DFT results

formula & symmetry & case & functional & remark & result \\
\hline
TiAgAl$_{2}$(100) surface & I-4m2 & film thickness 7.8 Å & WC & - & calculated E$_{g}$ 0.00 eV \\
GeSi$_{11}$ & R3 & N$_{\mathrm{Ge}}$, on 1 of 4 sublattice sites & HSE12 & doubtful: the k-mesh, or the interpolation on it, may be too coarse & calculated largest gap near E$_{F}$ 0.371 eV; calculated highest occupied to lowest unoccupied eigenvalue gap 0.371 eV; net spin magnetic moment per cell 1 Bohr magnetons; largest local magnetic moment (spin contribution) 0.064 Bohr magnetons \\